DFT results

With harmonic transition-state theory on RPBE//rev-vdW-DF2, we obtain for the reaction Al(CH3CH(CH2)CH3)(acac)* → Al(acac)* + CH3CH(CH2)CH3* on Al-terminated θ-CuAl2(001) (acac: acetylacetonate) a log10 of the forward rate constant in s⁻¹ at 200 °C of 1.3, a log10 of the forward rate constant in s⁻¹ at 300 °C of 3.6 and a log10 of the forward rate constant in s⁻¹ at 400 °C of 5.2.